Simulation summary

ZrSbSe4 (C2/m)
functional: r2SCAN+rVV10
elastic constant (C46): -2.5 GPa

tin(II) phenylphosphonate (Cc)
functional: r2SCAN+rVV10
elastic constant (C11): 39.6 GPa
elastic constant (C12): 12.3 GPa
elastic constant (C13): 15.3 GPa
elastic constant (C22): 11.3 GPa
elastic constant (C23): 8.1 GPa
elastic constant (C33): 26.2 GPa

Li3NaGeO4 (I41/a)
functional: r2SCAN
elastic constant (C11): 104 GPa
elastic constant (C12): 65.1 GPa
elastic constant (C13): 33.0 GPa
elastic constant (C33): 117 GPa
elastic constant (C44): 31.9 GPa
elastic constant (C66): 53.6 GPa

DyIrGe2 (Immm)
functional: r2SCAN
elastic constant (C11): 217 GPa
elastic constant (C12): 63.5 GPa
elastic constant (C13): 110 GPa
elastic constant (C22): 279 GPa
elastic constant (C23): 88.1 GPa
elastic constant (C33): 205 GPa